Computed values

| Compound | Space group | System | Method | Remark | Result |
|---|---|---|---|---|---|
| reaction Ir(C2H4)2(acac)* + O* → Ir(CH3C(O)CC(CH3)O)(C2H4)2* + OH* on Ir(211) precovered with 7.7 O per nm² | - | 1.82 nm² cell, acac: acetylacetonate | RPBE//rev-vdW-DF2 | the barrier may be too high, as the path starts above the reactants' lowest state | ΔE‡ from the separately adsorbed reactants 3.50 eV |
| α-Al2O3 | R-3c | C on Al's site next to C on Al's site, charge +4, Ci symmetry, local vibrational mode: the 4th highest of 6, shared by the defect's C and C | r2SCAN meta-GGA | - | mode kinetic energy fraction on one of the two defect C atoms 0.39; modal KE fraction on the other defect C 0.36; highest single-atom kinetic energy fraction of the mode among 4 O neighbors at 1.32 Å from the defect C atom 0.06; mode kinetic energy fraction on O at 1.32 Å from the defect C atom (2nd highest value among 4 such neighbors) 0.06; kinetic energy distribution (KED) fraction for the 3rd most contributing of 4 O atoms located 1.32 Å from the defect C 0.05; proportion of the mode's vibrational kinetic energy localized on one O neighbor 1.32 Å from the C of the defect (4th highest of 4 such neighbors) 0.04 |
| a-Ga-Zn-O (cation ratio Ga:Zn = 2:1) | - | Zn atom (bonded to 4 O; 3.98 Å from the defect) at interstitial H (charge -1; as a hydroxyl; nearest metals Ga at 2.4 Å, Zn at 2.5 Å, Ga at 2.7 Å, Zn at 2.8 Å and Ga at 2.9 Å) | HSE06 on r2SCAN geometries | such values missed their lab check; a learned potential made the glass; metals trap two of the electrons; includes a lasting rearrangement of the glass; the sign means little, as η is near 1 | ⁶⁷Zn NQCC (C_Q) -15.7 MHz |
| α-cristobalite SiO2(101) with 4.9 single silanols per nm² | - | band of the C-H stretch of CH bonded to two C and O (one mode per cell) at the reacting site after the step O-SiMe3* + AlMe2(OiPr) → O-AlMe(OiPr)* + SiMe4 (earlier: SiMe3(NMe2) binds at O-H and loses NMe2 as HNMe2), 1.6 nm² cell | r2SCAN+rVV10 | not checked against measurements; the product may have lower forms | integrated IR absorption intensity per cell, polarised along the surface normal 0.5 km/mol |
| a-Ga-Zn-O (cation ratio Ga:Zn = 1:1) | - | Zn atom (bonded to 4 O; 3.49 Å from the defect) at an O vacancy holding one H (charge -1; as H on metal; the missing O was bonded to 2 Ga and 1 Zn; nearest metals Ga at 1.2 Å, Ga at 1.7 Å, Zn at 2.7 Å, Ga at 3.5 Å and Zn at 3.6 Å) | r2SCAN meta-GGA | such values missed their lab check; a learned potential made the glass; metals trap two of the electrons | ⁶⁷Zn NQCC (C_Q) 17.7 MHz; η (EFG) 0.46 |
| polar orthorhombic (Pca21) HfO2 with Y on 6.25% of the cation sites and compensating vacancies on 1.56% of the O sites | - | clamped to the polar phase's (111) plane at +3% biaxial strain, in its own lowest orientation, one quasi-random Hf30Y2O63 cell | r2SCAN+rVV10 | not checked against measurements | shortest lattice parameter of the pseudocubic cell 5.104 angstrom; intermediate pseudocubic lattice parameter 5.118 angstrom; pseudocubic long-axis length 5.311 angstrom |
| gas-phase reaction TiCl3(Me-amd) → TiCl2(Me-amd) + Cl | - | Me-amd: N,N'-dimethylacetamidinato | a collision-limit estimate on r2SCAN-D4//PBE0-D3(BJ) | not checked against measurements | upper bound on log10(k∞/s⁻¹) at 400 °C -11.5 |
| the gas-phase addition WOF4 + H2S → W(OH)(SH)F4 | - | - | PW6B95-D3(BJ)//ωB97X-D3(BJ) | not checked against measurements | enthalpy of the singlet transition state relative to the separated reactants at 298 K 103.3 kJ/mol |